Calculated properties

1. Li4MgPt2Zn [P-4m2]: DFT (r2SCAN) states at the Fermi level 0.27 per eV per atom
2. Nb<sub>5</sub>Ga [Cmmm, #65]: DFT (r2SCAN) resistivity times mean free path along worst axis 15.1 ×10⁻¹⁶ Ω m²
3. Ta3W [Cm]: DFT (r2SCAN) states at the Fermi level per eV per atom of its element (Ta 5d) 0.90, states at the Fermi level per eV per atom of its element (W 5d) 0.68
4. VCrMnRu [F-43m, #216]: DFT (r2SCAN) shear modulus 96.6 GPa, Young's modulus 242 GPa, Poisson ratio 0.25, density 7.98 g/cm³, hydrostatic bulk modulus 164 GPa, universal anisotropy index 0.03
5. Y<sub>5</sub>CSe<sub>4</sub> [I4/m, #87]: DFT (r2SCAN) shear modulus 50.1 GPa, Young's modulus 125 GPa, Poisson ratio 0.25, density 5.67 g/cm³, hydrostatic bulk modulus 82.2 GPa, universal anisotropy index 0.61
6. Sr<sub>2</sub>ZrOsO<sub>6</sub> [C2/m, #12]: hybrid DFT (HSE06) calculated band gap 0.42 eV
7. LaSe<sub>2</sub> (lanthanum diselenide) [Pma2, #28]: r2SCAN+rVV10 volume 25.9 Å³ per atom
8. CaAgGa6 [P4/mmm]: DFT (r2SCAN) wavelength (dip in reflectance) 510 nm, reflectance (dip in reflectance) 60 %
9. ScTaO<sub>4</sub> (scandium tantalate) [C2/c, #15]: DFT (r2SCAN) elastic constant (C44) 39.7 GPa, elastic constant (C55) 130 GPa, elastic constant (C66) 50.6 GPa, elastic constant (C15) -17.5 GPa, elastic constant (C25) -19.8 GPa, elastic constant (C35) -16.2 GPa
10. Sr<sub>2</sub>CuIn<sub>7</sub> [P-4m2, #115]: DFT (r2SCAN) states at the Fermi level per eV per atom of its element (Sr 4d) 0.25, states at the Fermi level per eV per atom of its element (Cu 3d) 0.080, states at the Fermi level per eV per atom of its element (In 5s) 0.040, states at the Fermi level per eV per atom of its element (In 5p) 0.22
11. LaAu<sub>4</sub>Zn<sub>6</sub> [P-6m2, #187]: DFT (r2SCAN) calculated band gap with spin-orbit coupling 0.00 eV
12. CoGaAlO<sub>4</sub> [P4<sub>1</sub>22, #91]: r2SCAN+U field gradient Vzz (Co) -11.8 ×10²¹ V/m², field gradient's asymmetry (Co) 0.44, quadrupole coupling size (Co) 120 MHz, highest NQR line (Co) 25.1 MHz, field gradient Vzz (Ga) 1.92 ×10²¹ V/m², field gradient's asymmetry (Ga) 0.32